Simulation summary

H-covered (2×2)-In0.5Ga0.5P(001), band of the Zn-C stretch of CH3 bonded to Zn (one mode per cell) at the reacting site after the step Zn(CH3)2(g) + H* → ZnCH3* + CH4(g) (at a surface P atom; with one H on each dimer), 1.3 nm² cell; PBEsol (remark: the product may have lower forms); band position (harmonic approximation) 581 cm⁻¹
bare, unpassivated (100) TiN, surface Ti atom (bonded to 5 N, and to O of the adsorbate; 0.1 Å below the adsorbate-free surface's top heavy atom; one of 4 alike) beside the adsorbed product of the step CCTBA → CO* + C11H10Co2O5* (CCTBA dissociates at its Co-C bond), coverage 0.86 per nm²; PBEsol ΔSCF on r²SCAN+rVV10 geometries (remark: its lab check passed, but had no case like this; its calibration, in a metal, may not carry over; the product may have lower forms); Ti 2p3/2 binding energy (referenced to the Fermi level, calibrated to one measured line) 454.99 eV
near-interface hydrogen interstitial in SiO2/Si(001) model 2, 1.3 Å into the Si from interface 1, bonded to 2 Si at charge +1, bonded to 1 Si at charge -1; HISS (remark: one site in one model; the same calculation in HSE06 missed its lab check); energy of the +1/0 charge transition level above the valence-band maximum of silicon 0.68 eV; energy of the 0/-1 charge transition level above the valence-band maximum of silicon 1.23 eV
wurtzite GaN (space group P63mc), Mn on Ga's site next to interstitial Be, charge +1, spin 5/2, about Cs symmetry, nucleus: Ga with 4 N at 1.90 to 1.96 Å, 3.0 Å from the atom with the most spin, mean of 2 alike; PBEsol on HSE06 geometries (remark: the isotropic part lacks core polarization); ⁶⁹Ga isotropic hyperfine coupling 9.99 MHz; axial hyperfine coupling constant b of ⁶⁹Ga (with A∥ = a + 2b) 0.87 MHz
gas-phase dissociative electron attachment e⁻ + AsMe2(NEt2) → AsMe(NEt2) + CH3⁻; PBE0-D3(BJ)//ωB97X-D3(BJ) (remark: not checked against measurements); thermodynamic threshold energy at 0 K 2.58 eV
pristine Ti(0001), ordered monolayer of the carboxylic acid C7H6O2 (R-COOH → RCOO* + ½ H2, R = phenyl), 3.37 molecules per nm², 1 per cell; rev-vdW-DF2 (remark: r2SCAN+rVV10's magnetism here may be an artefact; a carboxylate has bent over, and binds through its carbon too; without spin, though the layer may be magnetic); average number of bonds to the surface 9 per molecule; average O(molecule)–Ti(surface) bond distance 2.13 Å; average C(molecule)–Ti(surface) bond distance 2.38 Å
amorphous ZrO2/amorphous Al2O3 heterostructure, O atom (bonded to 2 Al at 1.73 to 1.76 Å with an angle of 115°; 3.3 Å from the defect's centre; 4.7 Å into the amorphous Al2O3 from the other interface) at an O vacancy (charge 0; 5.2 Å into the amorphous Al2O3 from the interface) in a stack; r²SCAN ΔSCF on HSE06 geometries (remark: atoms' shifts narrowly missed their lab check; one small model of the interface); O 1s core-level shift relative to the same atom in the defect-free structure -0.05 eV
surface reaction CH3CH(CH3)OH_ads → CH3CH(CH3)O_ads + H_ads on Mo(110) with 3.6 × 10¹⁴ cm⁻² of preadsorbed PF3, 1.12 nm² cell; RPBE//rev-vdW-DF2; ETS − EIS, with the adsorbed reactant as initial state 0.63 eV; ΔETS relative to the clean surface (gas-phase reference for both) 0.19 eV
4H-silicon carbide, Ti_Si-F_i pair, 4H polytype, charge -1, on the Si site with 4 C at 1.89 to 1.90 Å, atom: Ti with 1 F at 1.92 Å and 4 C at 2.02 to 2.06 Å, part of the defect; r²SCAN ΔSCF (remark: such values missed their lab check, which had only other elements); Ti 2p core-level binding energy shift relative to substitutional Ti on the Si site in charge state 0 -0.40 eV; initial-state component of the Ti 2p XPS chemical shift, referenced to titanium substituting for silicon in the 0 charge state -0.38 eV; final-state contribution to the Ti 2p core-level shift relative to Ti on the Si site in charge state 0 -0.02 eV
Pt replacing one Si atom near the interface of the Si3N4/Si(001) stack after H addition, 3.9 Å into the Si from interface 1; HSE06 (remark: one site in one model; this method missed its lab check); Fermi contact coupling of 195Pt at the atom carrying the most spin, charge state -2 -61.5 MHz
reaction Ru(C6H6)* → Ru(cyclo[CCHCHCHCHCH])* + H* on Ru/Si-terminated CsCl-type RuSi(110) precovered with 14.4 Si per nm², 0.97 nm² cell; r²SCAN+rVV10//rev-vdW-DF2 (remark: the same calculation in rev-vdW-DF2 missed its lab check on clean surfaces' barriers; the surface itself rearranges; the barrier may be too low, as DFT didn't follow the whole path; it binds differently on the clean surface); ΔETS relative to the clean surface (gas-phase reference for both) -0.49 eV
VN (vanadium nitride) (space group P-6m2, no. 187), diffusion of interstitial F, on the way F takes a site of N and pushes that atom out, in the slowest direction, nearly isotropic; PBEsol + harmonic transition-state theory on rescaled r²SCAN geometries and vibrations (remark: not checked against measurements; a lower path may have been missed; most of the impurity would be trapped at vacancies, so a measured diffusivity would be lower); log₁₀ D (D in m²/s) at 100 °C -56.8; log₁₀ D (D in m²/s) at 400 °C -34.0; log₁₀ D (D in m²/s) at 800 °C -23.4; diffusion activation energy Q (from the slope of the Arrhenius plot at 400 °C) 3.80 eV; log₁₀[D₀/(m² s⁻¹)] at 400 °C -5.5
ZrO2 in the tetragonal P42/nmc structure with Sc replacing 6.25% of the cations and Cl replacing 3.12% of the anions, stress-free, one quasi-random Zr30Sc2O62Cl2 cell; HSE06 on r²SCAN+rVV10 geometries (remark: not checked against measurements; the tetragonal cell is distorted, and is tetragonal only on average); top of the occupied states relative to that of the polar Pca2_1 phase, anion-aligned 0.35 eV; lowest unoccupied level relative to that of the polar Pca21 phase, aligned at the anions 0.15 eV
interstitial H near the GeO2/Ge(111) interface, 6.2 Å into the Ge from interface 1, bonded to 2 Ge at charge +1, bonded to 1 Ge at charge -1; HISS (remark: one site in one model; shallow levels aren't counted); thermodynamically stable charge state with the Fermi level at the Ge valence band maximum 1 e; stable charge state at the Ge CBM -1 e
amorphous Al2O3 surface with OH at an areal density of 7.2 nm⁻², surface O atom (bonded to H and Al, and to Zr of the adsorbate; 0.2 Å above the adsorbate-free surface's top heavy atom) beside reacted Zr(NMe2)4 (turned into C8H25N4Zr (with H from the slab, on O)), coverage 0.45 per nm²; r²SCAN+rVV10 (remark: one small patch, and a learned potential made the glass; the surface is metastable, as it has a lower form; other products may be lower); bond length d(O-H) 0.96 Å; bond length d(O-Al) 1.77 Å; oxygen–zirconium bond distance to the adsorbate 2.38 Å
clean Ge(001) 2×1, reaction Ge2H6(g) → Ge2H5* + H* (dissociative adsorption; Ge2H5 goes to the Sn atom and H to the Ge atom) at neighbouring atoms of two dimers in one row (bare Ge and bare Sn), 2.56 nm² cell; r²SCAN+rVV10 (remark: not checked against measurements); binding energy before reaction (negative if bound) -0.59 eV; ΔE_rxn from the separated reactants to the product -1.44 eV
diamond cubic silicon, Bi_Si-Te_Si pair, charge 0, spin 1/2, about C3v symmetry; HSE06 (remark: probably depends on the cell's size); N↑ − N↓ summed over all Bi atoms 0.01 electrons; N↑ − N↓ summed over all Si atoms 0.96 electrons; N↑ − N↓ summed over all Te atoms 0.03 electrons
α-Ga2O3:Zr (R-3c) with Zr_Ga on 6.25% of Ga sites, 2.6×10²¹ cm⁻³, periodic array of neutral dopants, at the undoped r2SCAN lattice; r2SCAN (remark: not checked against measurements); SOC-induced change in EF − E_CBM (undoped host, rigid-band approximation, same electron concentration) 0.000 eV
HfO2/SiO2 on Si0.5Ge0.5(001) strained to Si, O atom (bonded to 1 Si at 1.66 Å and 1 P at 1.66 Å with an angle of 151°; bonded to the added P; 0.1 Å into the Si0.5Ge0.5 from the Si0.5Ge0.5/SiO2 interface at the channel's upper face) at a Si dangling bond (backed by one Ge, one O and one Si) with P in place of the Si (charge 0; 0.5 Å into the Si0.5Ge0.5 from the Si0.5Ge0.5/SiO2 interface at the channel's upper face) in a stack; HSE06 (remark: one small model of the interface; the alloy is an ordered stand-in); IAO-derived net atomic charge q(O) in the ground state -0.85 e
Cl interstitial defect in a low-density amorphous InGaZnO4 network (4.75 g cm⁻³), at a site where it rests at charge -1 as a chloride ion, with Cl bonded to Zn at 2.36 Å, In at 2.50 Å, Fermi level at the conduction band minimum, against ½Cl2; HSE06 (remark: a learned potential made the glass; not checked against measurements; one site in one model); charged-state formation energy (q = -1) -2.59 eV
W (space group Pm-3n), I trapped at a vacancy, the lowest of the inequivalent W sites; r²SCAN+rVV10 on rescaled r²SCAN geometries (remark: not checked against measurements; the small cell strains the interstitial, raising its energy); log10 of the vacancy concentration per host atom required to trap 50% of the I at 100 °C -147.7; log10 of the vacancy concentration per host atom required to trap 50% of the I at 400 °C -81.7; log10 of the vacancy concentration per host atom required to trap 50% of the I at 800 °C -51.2
intermediate in the aqueous oxidation of the Ge-Ge bond of GeH(GeH3)(OH)-GeH3 (a cluster model of germanium) by peracetic acid with HF, 3 further explicit waters, etchant at 1 mol/L, its parts already together, multistep oxidation; at this point: adduct; B3LYP-D4/C-PCM; d(Ge–Ge) for the bond to the leaving group 2.441 Å
O interstitial near the amorphous HfO2/amorphous In3GaZn2O8 interface, 4.3 Å into the amorphous In3GaZn2O8 from interface 2, bonded to 1 In + 2 O at charge +2, bonded to 3 In + 1 Zn at charge -2; TASK (remark: one site in one model; not converged with the cell's size; its depth differs with its charge; the same calculation in HSE06 missed its lab check); effective correlation energy U for defect charge q = +1 -0.58 eV
hydrolysis of the Ge-H bond of GeH(SiH3)2-H (a cluster model of SiGe) by water assisted by NH3 in aqueous solution, 3 further explicit waters, etchant at 1 mol/L, direct path with no adduct; ωB97M-V/SMD//B3LYP-D4 (remark: this method missed its lab check; ωB97M-V's barriers for Ge and SiGe are far above those from measured etch rates); gas-phase ΔEel part of the activation Gibbs energy at 25 °C 99.2 kJ mol⁻¹; continuum solvation contribution to the Gibbs energy of activation at 25 °C 5.6 kJ mol⁻¹; ZPE contribution to ΔG‡ at 25 °C -8.2 kJ mol⁻¹; thermal enthalpy term in the activation free energy at 25 °C 1.6 kJ mol⁻¹; entropy term (-TΔS) of the free energy barrier at 25 °C 48.3 kJ mol⁻¹
bare θ-TaN(0001), ending in Ta, surface Ta atom (bonded to 3 N, and to 2 Cl of the adsorbate; level with the adsorbate-free surface's top heavy atom) beside reacted MoO2Cl2 (split into ClMo (on Ta), 2 × O (on Ta) and Cl (on Ta)), coverage 1.12 per nm²; RPBE ΔSCF on r²SCAN+rVV10 geometries (remark: its lab check passed, but had no case like this; the surface is metastable, as it has a lower form; its calibration, in a metal, may not carry over; other products may be lower); Ta 4f7/2 binding energy (referenced to the Fermi level, calibrated to one measured line) 23.02 eV
amorphous In-Zn oxide (In:Zn = 1:1), O atom (bonded to 3 In and 1 Zn; 3.06 Å from the defect) at an O vacancy holding one H (charge +1; as H on metal; the missing O was bonded to 2 In and 2 Zn; nearest metals Zn at 1.9 Å, In at 2.1 Å, Zn at 2.6 Å, In at 3.0 Å and In at 3.6 Å); HSE06 on r²SCAN geometries (remark: such values missed their lab check; a learned potential made the glass); nuclear quadrupole coupling constant C_Q of ¹⁷O -2.00 MHz
m-zirconia, Ni_i defect, charge +2, no free-carrier scattering, 1e20 defects/cm³, 300 K, relaxation-time approximation; PBEsol (partly with r²SCAN force constants) + T-matrix and Boltzmann transport (remark: the same calculation in r2SCAN missed its lab check on dopants that give free carriers; the defect's scattering is probably a little low; the host's anharmonic force constants fit less well than usual); frequency at which the cumulative κL reaches 50% of its total 2.7 THz; phonon mean free path ℓ at which the normalised accumulated κ is 50% 27 nm
Ar at the Σ13 (320)[001] symmetric tilt grain boundary in fcc Cu, substituting for Cu 1.1 Å from the boundary plane, one solute atom per 0.69 nm²; r2SCAN (remark: this method missed its lab check); segregation energy ΔE_seg from a bulk Cu substitutional site (negative if bound) -1.37 eV
cubic Y2O3 (space group Ia-3), interstitial Fe, in the lowest form on its migration path; HSE06 (remark: a rival form or path lies close; not checked against measurements); relaxation volume of the defect with charge 0 7.3 Å^3
hydroxylated α-cristobalite SiO2(101) (single silanols, 4.9 OH/nm²), band of the Hf-O stretch of OH bonded to Hf (one mode per cell) at the reacting site before the step O-HfCl2(OH)* + H2O → O-HfCl(OH)2* + HCl (earlier: HfCl4 binds at O-H and loses Cl as HCl, then H2O replaces the grafted group's Cl with OH, releasing HCl), 1.6 nm² cell; r²SCAN+rVV10 (remark: such values missed their lab check in r2SCAN+rVV10; less sure, as it couples to atoms that were held); band position (harmonic approximation) 582 cm⁻¹; ω_harm (D in place of H) 556 cm⁻¹
SiO2/Si0.75Ge0.25(001) strained to Si, Si dangling bond (backed by two Si and one Ge, a model of the Pb1 centre) with B in place of the Si near the interface, 1.0 Å into the Si0.75Ge0.25 from interface 1; r2SCAN (remark: one site in one model; shallow levels aren't counted); stable charge state q for EF anywhere in the Si0.75Ge0.25 band gap 0.00 e
Br2 on clean monoclinic HfO2(-111), coverage 0.76 per nm², intact; r²SCAN+rVV10 (remark: at best metastable, as a reacted form is lower in r2SCAN+rVV10); shortest Br(adsorbate)-Hf(surface) bond length 2.76 Å; largest adsorption-induced change in Br-Br bond length 0.080 Å